First-principles data

1. tetragonal Co4 Mn2 Ta1 V1 in P4/mmm, tetragonal: MACE-MPA-0 (machine-learned potential) alloy formation enthalpy from the Fm-3m parent compounds TaMnCo2 and VMnCo2 10.85 meV per atom